Simulation summary

When the (101̄1) surface plane of hafnium nitride Hf₅N₄ (R3̄m, #166) (8.2 Å thick layer) is calculated with TM (remark: doubtful: it includes the strain energy of another functional's geometry), the surface energy γ is 2.4 J/m².
We ran r2SCAN on the (110) surface plane of Zr-Zn-Al compound Zr₄Zn₃Al (P4/mmm, #123) (8.6 Å thick layer) and found that its surface energy γ is 1.7 J/m².
We ran HSE06 on the (010) surface of Sr2YSbO6 (P21/c) (11.7 Å film) and found that its surface energy γ is 1.3 J/m².
When the (100) surface of SrPtAuSn2 (P4/nmm) (4.7 Å film) is calculated with PBEsol, the surface energy γ is 0.8 J/m².